Simulation summary

According to DFT (LDA), Cr3PtN in Pm-3m (remark: not the ground state; doubtful) has a DOS within ~0.4 eV of EF of 1.240 states/eV per atom.
According to r²SCAN+rVV10, Fe6AlGaGe4 in Immm, no. 71 has a DOS within ~0.4 eV of EF of 0.443 states/eV per atom, a spin polarization near the Fermi level of -18.94 %, a maximum local spin moment of 2.226 μ_B and an energy of mixing ΔE_mix (reference states: Fe3GaGe2 and Fe3AlGe2, both in space group P6/mmm) of -0.847 meV atom⁻¹.
According to DFT (LDA), PdRhCo3 in Cmmm, no. 65 has a DOS within ~0.4 eV of EF of 1.399 states/eV per atom, a spin polarization near the Fermi level of -28.54 % and a maximum local spin moment of 1.676 μ_B.
According to DFT (LDA), RuPtO4 in Cmmm has a DOS within ~0.4 eV of EF of 0.569 states/eV per atom.